* W₂RuNi₂Si₄ in #156, (112̄0) slab, 7.8 Å slab: r²SCAN workfunction 4.7 eV
* ScZr₂Al in #123, hafnium at the zirconium position (Hf_Zr), dopant: Hf, 6.25%: r²SCAN average DOS within approximately ±0.4 eV of the Fermi level 0.959 states/eV per atom
* cadmium diarsenide in #14, (010) slab, 8.0 Å slab: DFT-LDA (remark: doubtful: it includes the strain energy of another functional's geometry) surface energy 0.5 J/m^2
* SnBiSbTe4, sheet: r²SCAN calculated largest Eg near the Fermi energy 0.844 eV, calculated E_LUMO − E_HOMO 0.844 eV
* BaSrCrNbO6 in F-43m: r²SCAN (remark: not the ground state) ΔHf -3.1 eV per atom
* In₃GaS₄ in #6: DFT-LDA calculated largest Eg near the Fermi energy 0.968 eV, calculated E_LUMO − E_HOMO 0.968 eV
* vanadium(II) selenide in #63: GGA-PBEsol maximum local spin moment 2.081 μB
* V₂TaMoS₈ in #187, chlorine at the sulfur position (Cl_S) (site 4 of 4), 1/24 substitution: rVV10 substitution energy E_sub -0.6 eV